DFT results

With r2SCAN, we obtain for Na3PdRh3S8 (R-3m) a m_e* (∥ ab) of 0.45 mₑ and an electron effective mass along c of 0.78 mₑ.
With r2SCAN, we obtain for Ba2YbTaO6 (I4/m) a m_e* (∥ ab) of 13 mₑ and an electron effective mass along c of 13 mₑ.
With r2SCAN, we obtain for TiP2O7 (titanium(IV) pyrophosphate) (C2/c) an electron effective mass at 6° from the normal to the ab plane of 3.6 mₑ, an effective electron mass in the b direction of 4.6 mₑ and an electron effective mass along a direction 6° from [100] of 6.2 mₑ.
Calculations on Mg2AlSbO6 (R3) with r2SCAN yield a m_e* (∥ ab) of 0.45 mₑ and an electron effective mass along c of 0.41 mₑ.